DFT results

## Si(100)(2×1) with two Cl atoms per dimer (one on each Si), etch step (*Si)2(*SiCl)SiCl + Br2(g) → (*Si)2SiBrCl + *SiBrCl (Br2 breaking the Si-Si dimer bond), 1.18 nm² cell
HSE06-D3(BJ)//r2SCAN+rVV10 with a ωB97M-V cluster correction results
remark: not checked against measurements; a ligand bridges two atoms, which the equation doesn't show
E(product) − E(separated reactants): -0.67 eV

## bare Rh(111), N atom (bonded to N, and to Rh of the surface) of intact adsorbed N2, coverage 1.01 per nm²
r2SCAN ΔSCF on r2SCAN+rVV10 geometries results
remark: not checked against measurements
N 1s BE shift vs. N bound to N in N2(g), with the adsorbate-free surface's work function added: -4.20 eV
initial-state term of ΔEB(N 1s) relative to N bonded to N in gaseous N2 (adsorbate-free work function φ added to the surface EB): 1.15 eV
N 1s final-state shift with respect to N bound to N in gas-phase N2 after addition of the adsorbate-free substrate's work function: -5.35 eV

## a-SiO2 with an OH site density of 4.1 sites/nm², reaction O-[C3H9Si]* + HfCp(OMe)3 → O-Hf(C5H5)(OMe)2* + [C3H9Si]OMe (HfCp(OMe)3 = (cyclopentadienyl)trimethoxohafnium) at a full inhibitor layer of (dimethylamino)trimethylsilane (bound by SiMe3(NMe2) + H* → SiC3H9* + C2H7N; 2.8 per nm²), 1.45 nm² cell
optB88-vdW//r2SCAN+rVV10 results
remark: not checked against measurements; one patch of a glass that a learned potential made; the slab has a lower form
apparent barrier (transition state vs. separated reactants): 0.65 eV
Ea from the adsorbed state: 1.62 eV
reaction energy before product desorption, relative to the separated reactants: -0.49 eV
reaction energy including product desorption, relative to the separated reactants: -0.02 eV

## CCHCHCHCHCH ring adsorbed on Mo(111)
rev-vdW-DF2 results
remark: this method missed its lab check
formation energy (reference species: CH4(g), H2(g)): 5.03 eV